Calculated properties

PdInGa4 (I4/mcm)
functional: r2SCAN
interband ε_2 at 3 eV: 16
interband ε_2 at 5 eV: 5.1

SrPtAgAl5 (Imm2)
functional: r2SCAN
interband ε_2 at 0.5 eV: 27
interband ε_2 at 0.75 eV: 32
interband ε_2 at 1 eV: 30
interband ε_2 at 1.25 eV: 29
interband ε_2 at 1.5 eV: 21
interband ε_2 at 2 eV: 22

Ti2MnRh3 (Cmmm)
functional: r2SCAN
interband ε_2 at 0.5 eV: 35
interband ε_2 at 0.75 eV: 34
interband ε_2 at 1 eV: 30
interband ε_2 at 1.25 eV: 30
interband ε_2 at 1.5 eV: 27
interband ε_2 at 2 eV: 23

Y2RhPtIn4 (Amm2)
functional: r2SCAN
interband ε_2 at 3 eV: 14
interband ε_2 at 5 eV: 7.8

NbNi4In (Cmcm)
functional: r2SCAN
interband ε_2 at 0.5 eV: 30
interband ε_2 at 0.75 eV: 45
interband ε_2 at 1 eV: 44
interband ε_2 at 1.25 eV: 42
interband ε_2 at 1.5 eV: 39
interband ε_2 at 2 eV: 34

La6CoIn2 (C2/m)
functional: r2SCAN
interband ε_2 at 3 eV: 13
interband ε_2 at 5 eV: 7.5

Mg5Ga (Cmmm)
functional: r2SCAN
interband ε_2 at 0.5 eV: 74
interband ε_2 at 0.75 eV: 70
interband ε_2 at 1 eV: 68
interband ε_2 at 1.25 eV: 53
interband ε_2 at 1.5 eV: 36
interband ε_2 at 2 eV: 14

Mg2AuGa8 (P4/mmm)
functional: r2SCAN
interband ε_2 at 0.5 eV: 174
interband ε_2 at 0.75 eV: 106
interband ε_2 at 1 eV: 75
interband ε_2 at 1.25 eV: 53
interband ε_2 at 1.5 eV: 45
interband ε_2 at 2 eV: 27

Sr2AgZnN (P21/m)
functional: r2SCAN
interband ε_2 at 0.5 eV: 31
interband ε_2 at 0.75 eV: 27
interband ε_2 at 1 eV: 12
interband ε_2 at 1.25 eV: 4.7
interband ε_2 at 1.5 eV: 4.0
interband ε_2 at 2 eV: 6.1

YRhIrIn (F-43m)
functional: r2SCAN
interband ε_2 at 0.5 eV: 90
interband ε_2 at 0.75 eV: 66
interband ε_2 at 1 eV: 51
interband ε_2 at 1.25 eV: 36
interband ε_2 at 1.5 eV: 21
interband ε_2 at 2 eV: 13

V3Cr2Ni (P4/mmm)
functional: r2SCAN
interband ε_2 at 0.5 eV: 87
interband ε_2 at 0.75 eV: 50
interband ε_2 at 1 eV: 35
interband ε_2 at 1.25 eV: 25
interband ε_2 at 1.5 eV: 25
interband ε_2 at 2 eV: 26

MgRuSn (Fdd2)
functional: r2SCAN
interband ε_2 at 0.5 eV: 0.00
interband ε_2 at 0.75 eV: 0.36
interband ε_2 at 1 eV: 16
interband ε_2 at 1.25 eV: 40
interband ε_2 at 1.5 eV: 31
interband ε_2 at 2 eV: 21